DFT results

Calculations on Rh(Me-amd)(CO) + H2O → RhH(Me-amd)(OH)(CO) (oxidative addition, gas phase) (Me-amd: N,N'-dimethylacetamidinate) with transition-state theory with Eckart tunneling on ωB97M-V//ωB97X-D3(BJ) (remark: this method missed its lab check on rates; may be far slower at low pressure) yield a high-pressure-limit log₁₀(reaction efficiency per collision) at 100 °C of -8.1, a high-pressure-limit log₁₀(reaction efficiency per collision) at 200 °C of -7.4, a high-pressure-limit log₁₀(reaction efficiency per collision) at 300 °C of -6.9 and a high-pressure-limit log₁₀(reaction efficiency per collision) at 400 °C of -6.5.
Calculations on the reaction InMe3 → InMe2* + Me* (InMe3 = trimethylindium) at a full inhibitor layer of aniline (bound by aniline → C6H6N* + ½ H2; 2.6 per nm²), less one molecule per cell, on pristine Mo(110) (1.54 nm² slab cell, gas phase at 10 Pa) with transition-state theory on r2SCAN+rVV10 (remark: not checked against measurements; an upper limit; with estimated vibrations) yield a log10 of the reaction probability per impingement at T = 250 °C of 0.0.